Calculated properties

Task: estimate the r2SCAN meta-GGA result for NbTc (#221).
Answer: net magnetization 0.0 μB/atom

Q: What does r2SCAN+rVV10 give for Tl6PbI10 (P-31c)?
A: The net magnetization is 0.0 μB/atom.